{"compound": "HfV6Ge6", "space_group": "P6/mmm", "method": "r2SCAN", "elastic stiffness constant C11 [GPa]": 318, "elastic stiffness constant C12 [GPa]": 90.2, "elastic stiffness constant C13 [GPa]": 81.9, "elastic stiffness constant C33 [GPa]": 331, "elastic stiffness constant C44 [GPa]": 113}
{"compound": "Ba2MgZn2", "space_group": "C2/c", "method": "r2SCAN", "electric field gradient Vzz at Ba [×10²¹ V/m²]": 6.68, "asymmetry parameter η of the Ba EFG tensor": 0.38, "Ba NQCC (absolute value) [MHz]": 38.1, "Ba NQR frequency ν_NQR (highest line) [MHz]": 19.5, "electric field gradient Vzz at Mg [×10²¹ V/m²]": 0.45, "asymmetry parameter η of the Mg EFG tensor": 0.81}
{"compound": "Rh5Zn4Al", "space_group": "P4/mmm", "method": "r2SCAN", "unscreened Drude plasma frequency ħω_p [eV]": 6.30, "minimum unscreened ħω_p over polarizations [eV]": 5.44, "lowest bulk plasmon energy [eV]": 16.25, "−Re(ε)/Im(ε) at a wavelength of 633 nm": 0.05, "solar absorptance at zero transmittance [%]": 37, "visible transmittance T_vis at a film thickness of 10 nm [%]": 31}
{"compound": "Ru6TaZr5", "space_group": "Immm", "method": "r2SCAN", "V/N [A^3/atom]": 17.0}
{"compound": "Pr5Ru3Al2", "space_group": "I213", "method": "r2SCAN", "mean Bader basin volume V_Bader of Pr [Å³]": 23.3, "mean Bader basin volume V_Bader of Ru [Å³]": 32.1, "mean Bader basin volume V_Bader of Al [Å³]": 15.7}
{"compound": "Ga9KFr2", "space_group": "I-4m2", "method": "HSE06", "theoretical minimum direct energy gap [eV]": 0.71, "theoretical band-gap energy (incl. SOC) [eV]": 0.50, "theoretical smallest direct gap including spin–orbit coupling (SOC) [eV]": 0.69}
{"compound": "Cu2SrSi", "space_group": "Cmcm", "method": "r2SCAN", "unscreened Drude plasma frequency ħω_p [eV]": 5.08, "minimum unscreened ħω_p over polarizations [eV]": 4.47, "lowest bulk plasmon energy [eV]": 12.71, "−Re(ε)/Im(ε) at a wavelength of 633 nm": 0.29, "solar absorptance at zero transmittance [%]": 41, "visible transmittance T_vis at a film thickness of 10 nm [%]": 41}
{"compound": "C24H20Cl2N4", "space_group": "P-1", "method": "r2SCAN+rVV10 shifted to the HSE06 gap", "refractive index n at 38° from [100] (λ = 589 nm)": 1.56, "RI at 589 nm (vibration direction 8° from b)": 2.01, "RI at 589 nm (37° from the c axis)": 2.39}